Calculated properties

When Hf$_{2}$N$_{2}$Po (space group P4$_{2}$/nmc, no. 137) is calculated with r2SCAN, the ρ$_{calc}$ is 9.96 g/cc, the decomposition energy ΔE$_{d}$ (compound minus competing phases) is 14 meV atom⁻¹ and the cohesion energy is 6.42 eV per atom.
We ran r2SCAN on Hf5AuB8Bi (space group P3m1) and found that its ρ$_{calc}$ is 12.29 g/cc, its decomposition energy ΔE$_{d}$ (compound minus competing phases) is 62 meV atom⁻¹, its cohesion energy is 6.68 eV per atom and its N(E$_{F}$) is 0.18 per eV per atom.
We ran r2SCAN+rVV10 on orthorhombic Ag$_{2}$CdGeSe$_{4}$ and found that its ρ$_{calc}$ is 5.75 g/cc, its decomposition energy ΔE$_{d}$ (compound minus competing phases) is 10 meV atom⁻¹ and its cohesion energy is 3.16 eV per atom.
We ran r2SCAN on Co$_{4}$AlSi$_{3}$ (cobalt aluminum silicide) (space group R3, no. 146) and found that its ρ$_{calc}$ is 6.61 g/cc, its decomposition energy ΔE$_{d}$ (compound minus competing phases) is 21 meV atom⁻¹, its cohesion energy is 5.04 eV per atom and its N(E$_{F}$) is 0.30 per eV per atom.
We ran PBEsol on RhIn$_{3}$Te (rhodium indium telluride) (space group Pnma, no. 62) and found that its ρ$_{calc}$ is 7.66 g/cc, its decomposition energy ΔE$_{d}$ (compound minus competing phases) is 139 meV atom⁻¹ and its N(E$_{F}$) is 0.36 per eV per atom.
We ran r2SCAN on YIrS$_{3}$ (yttrium iridium sulfide) (space group Cmcm, no. 63) and found that its ρ$_{calc}$ is 6.95 g/cc, its decomposition energy ΔE$_{d}$ (compound minus competing phases) is 54 meV atom⁻¹ and its cohesion energy is 5.41 eV per atom.
We ran r2SCAN on L10 NiPt (space group P4/mmm) and found that its ρ$_{calc}$ is 16.07 g/cc, its decomposition energy ΔE$_{d}$ (compound minus competing phases) is -14 meV atom⁻¹, its cohesion energy is 5.27 eV per atom and its N(E$_{F}$) is 1.00 per eV per atom.
We ran r2SCAN+rVV10 on Sb$_{2}$S$_{3}$ (space group R$\bar{3}$m, no. 166) and found that its ρ$_{calc}$ is 4.63 g/cc and its cohesion energy is 3.21 eV per atom. Measurements on Sb2S3 (Pnma) find a cohesive energy of 3.12 eV per atom (heats of formation). Measurements on Sb2S3 (black, Pnma) find a density of 4.64 g/cm³ (298 K).
We ran r2SCAN on BaLa5AlSnN2 (space group P4/mmm) and found that its ρ$_{calc}$ is 6.04 g/cc, its decomposition energy ΔE$_{d}$ (compound minus competing phases) is 77 meV atom⁻¹, its cohesion energy is 4.73 eV per atom and its N(E$_{F}$) is 0.45 per eV per atom.
When Ti2FeCo3Ga2 (space group Pn-3m) is calculated with r2SCAN, the ρ$_{calc}$ is 7.91 g/cc, the decomposition energy ΔE$_{d}$ (compound minus competing phases) is 18 meV atom⁻¹, the cohesion energy is 4.67 eV per atom and the N(E$_{F}$) is 0.30 per eV per atom.
We ran r2SCAN on Sr$_{2}$Ce$_{4}$HfN$_{8}$ (strontium cerium hafnium nitride) (space group I4/mmm, no. 139) and found that its ρ$_{calc}$ is 6.84 g/cc, its decomposition energy ΔE$_{d}$ (compound minus competing phases) is 229 meV atom⁻¹ and its cohesion energy is 5.59 eV per atom.
When HfTa$_{2}$Ge (hafnium tantalum germanide) (space group P4$_{2}$/n, no. 86) is calculated with r2SCAN+rVV10, the ρ$_{calc}$ is 14.17 g/cc, the decomposition energy ΔE$_{d}$ (compound minus competing phases) is 81 meV atom⁻¹, the cohesion energy is 7.27 eV per atom and the N(E$_{F}$) is 0.60 per eV per atom.
We ran r2SCAN on Na$_{3}$TeF (space group Pm$\bar{3}$m, no. 221) and found that its ρ$_{calc}$ is 3.52 g/cc, its decomposition energy ΔE$_{d}$ (compound minus competing phases) is -1 meV atom⁻¹ and its cohesion energy is 3.13 eV per atom.
We ran r2SCAN+rVV10 on Cs$_{2}$InBr$_{5}$ (cesium indium bromide) (space group Pnma, no. 62) and found that its ρ$_{calc}$ is 4.47 g/cc, its decomposition energy ΔE$_{d}$ (compound minus competing phases) is 11 meV atom⁻¹ and its cohesion energy is 3.03 eV per atom.
We ran r2SCAN+rVV10 on Sr$_{8}$Sb$_{5}$Br (space group I$\bar{4}$, no. 82) and found that its ρ$_{calc}$ is 4.71 g/cc, its decomposition energy ΔE$_{d}$ (compound minus competing phases) is 7 meV atom⁻¹ and its cohesion energy is 3.63 eV per atom.
When Ti$_{3}$AlH (titanium aluminum hydride) (space group Pm$\bar{3}$m, no. 221) is calculated with r2SCAN, the ρ$_{calc}$ is 4.24 g/cc, the cohesion energy is 4.40 eV per atom and the N(E$_{F}$) is 0.797 per eV per atom.
When La2Cu2Pb (space group Cmmm) is calculated with r2SCAN, the ρ$_{calc}$ is 8.18 g/cc, the decomposition energy ΔE$_{d}$ (compound minus competing phases) is 62 meV atom⁻¹, the cohesion energy is 4.12 eV per atom and the N(E$_{F}$) is 0.73 per eV per atom.
We ran r2SCAN on Fe$_{2}$RuIr intermetallic (space group Fm$\bar{3}$m, no. 225) and found that its ρ$_{calc}$ is 12.75 g/cc, its cohesion energy is 5.77 eV per atom and its N(E$_{F}$) is 0.476 per eV per atom.
When ReTeS (space group F-43m) is calculated with r2SCAN+rVV10, the ρ$_{calc}$ is 8.98 g/cc, the decomposition energy ΔE$_{d}$ (compound minus competing phases) is -30 meV atom⁻¹ and the cohesion energy is 4.97 eV per atom.
When tetragonal Cr$_{2}$B is calculated with r2SCAN, the ρ$_{calc}$ is 6.88 g/cc, the decomposition energy ΔE$_{d}$ (compound minus competing phases) is 63 meV atom⁻¹, the cohesion energy is 4.59 eV per atom and the N(E$_{F}$) is 0.71 per eV per atom. Experiment gives it a density of 6.53 g/cm³ (CuAl2 type, theoretical (X-ray) density).
We ran r2SCAN on Hf$_{3}$O (hafnium oxide) (space group R$\bar{3}$c, no. 167) and found that its ρ$_{calc}$ is 13.36 g/cc, its decomposition energy ΔE$_{d}$ (compound minus competing phases) is 6 meV atom⁻¹, its cohesion energy is 6.94 eV per atom and its N(E$_{F}$) is 0.25 per eV per atom.
When WC-type VN is calculated with r2SCAN, the ρ$_{calc}$ is 6.36 g/cc, the decomposition energy ΔE$_{d}$ (compound minus competing phases) is -188 meV atom⁻¹, the cohesion energy is 6.09 eV per atom and the N(E$_{F}$) is 0.10 per eV per atom. As measured, VN (Fm-3m) has a cohesive energy of 293 kcal/mol. As measured, VN (cubic, Fm-3m) has a density of 6.11 g/cm³.
We ran r2SCAN on GaAlGeO$_{5}$ (space group P2$_{1}$/c, no. 14) and found that its ρ$_{calc}$ is 5.68 g/cc, its decomposition energy ΔE$_{d}$ (compound minus competing phases) is 67 meV atom⁻¹ and its cohesion energy is 5.37 eV per atom.
When Re$_{7}$CN$_{2}$ (space group Amm2, no. 38) is calculated with r2SCAN, the ρ$_{calc}$ is 18.96 g/cc, the decomposition energy ΔE$_{d}$ (compound minus competing phases) is 3 meV atom⁻¹, the cohesion energy is 6.98 eV per atom and the N(E$_{F}$) is 0.29 per eV per atom.
We ran r2SCAN on BaScZr2N4 (space group R-3m) and found that its ρ$_{calc}$ is 6.37 g/cc, its decomposition energy ΔE$_{d}$ (compound minus competing phases) is 65 meV atom⁻¹, its cohesion energy is 6.33 eV per atom and its N(E$_{F}$) is 0.18 per eV per atom.
When Cs$_{2}$Mg$_{2}$CdS$_{4}$ (cesium magnesium cadmium sulfide) (space group Ibam, no. 72) is calculated with r2SCAN+rVV10, the ρ$_{calc}$ is 3.65 g/cc, the decomposition energy ΔE$_{d}$ (compound minus competing phases) is 0 meV atom⁻¹ and the cohesion energy is 3.54 eV per atom.
We ran r2SCAN+U on BaSr11Fe8O24 (space group P4mm) and found that its ρ$_{calc}$ is 5.22 g/cc and its decomposition energy ΔE$_{d}$ (compound minus competing phases) is 3 meV atom⁻¹.
When SrNdScGeO$_{6}$ (space group Pc, no. 7) is calculated with r2SCAN, the ρ$_{calc}$ is 6.16 g/cc and the decomposition energy ΔE$_{d}$ (compound minus competing phases) is 18 meV atom⁻¹.
We ran r2SCAN on NaScPd2 (space group Fm-3m) and found that its ρ$_{calc}$ is 6.69 g/cc, its cohesion energy is 3.81 eV per atom and its N(E$_{F}$) is 0.431 per eV per atom.
When Mg$_{2}$Cu$_{3}$Ge (magnesium copper germanide) (space group P4$_{1}$32, no. 213) is calculated with r2SCAN, the ρ$_{calc}$ is 5.93 g/cc, the decomposition energy ΔE$_{d}$ (compound minus competing phases) is 17 meV atom⁻¹, the cohesion energy is 3.36 eV per atom and the N(E$_{F}$) is 0.22 per eV per atom.
When Ho3Cu3AlSi2 (space group Pnma) is calculated with r2SCAN, the ρ$_{calc}$ is 7.91 g/cc, the decomposition energy ΔE$_{d}$ (compound minus competing phases) is 38 meV atom⁻¹ and the N(E$_{F}$) is 0.34 per eV per atom.
We ran r2SCAN+rVV10 on Bi$_{2}$O$_{2}$S (space group Pnnm, no. 58) and found that its ρ$_{calc}$ is 9.09 g/cc and its cohesion energy is 3.89 eV per atom.